DFT results

Formula	Space group	Functional	Result
ordered Hf0.8Zr0.2N	I4/m	r²SCAN	elastic stiffness C16 52.6 GPa
BaAgPdF6	P1	r²SCAN	elastic stiffness C11 80.4 GPa; elastic stiffness C12 43.9 GPa; elastic stiffness C13 48.0 GPa; elastic stiffness C22 87.6 GPa; elastic stiffness C23 48.7 GPa; elastic stiffness C33 91.7 GPa
BaSi6	Cmcm	r²SCAN	elastic stiffness C11 124 GPa; elastic stiffness C12 86.8 GPa; elastic stiffness C13 37.7 GPa; elastic stiffness C22 137 GPa; elastic stiffness C23 29.8 GPa; elastic stiffness C33 144 GPa
Y4Ni2InSi4	C2/m	r²SCAN	elastic stiffness C46 8.1 GPa
V2WTe6	C2/m	r2SCAN+rVV10	elastic stiffness C46 10.5 GPa
Sc3NiIn	P6_3/mmc	r²SCAN	elastic stiffness C11 114 GPa; elastic stiffness C12 48.1 GPa; elastic stiffness C13 48.2 GPa; elastic stiffness C33 146 GPa; elastic stiffness C44 54.7 GPa
ZrTaMn	Imma	r²SCAN	elastic stiffness C11 215 GPa; elastic stiffness C12 84.6 GPa; elastic stiffness C13 61.1 GPa; elastic stiffness C22 242 GPa; elastic stiffness C23 82.9 GPa; elastic stiffness C33 186 GPa
chalcopyrite copper aluminum diselenide	-	r²SCAN	elastic stiffness C11 97.8 GPa; elastic stiffness C12 56.9 GPa; elastic stiffness C13 59.7 GPa; elastic stiffness C33 99.8 GPa; elastic stiffness C44 43.4 GPa; elastic stiffness C66 42.4 GPa